First-principles data

triclinic ZrIn4Te4 (P-1), +1% [001] uniaxial strain by PBEsol → E_strain 0.423 meV per atom, stress along the uniaxial loading direction (positive for tension) 0.450 GPa
rhombohedral Y5As (R-3m) by r²SCAN+D3(BJ)-ATM → formation energy from the elements -0.48 eV per atom
D019 Fe3Sn (P63/mmc) by r2SCAN → formation energy from the elements 0.05 eV per atom
Mn2CoSi3 (Cmmm), +4.5% uniaxial strain along [100], other dimensions held by CHGNet 0.3.0 (machine-learned potential) (remark: doubtful: it relaxed to a cell whose proportions differ from the given one's by over 8%) → E_strain 10.34 meV per atom, stress along the uniaxial loading direction (positive for tension) 3.946 GPa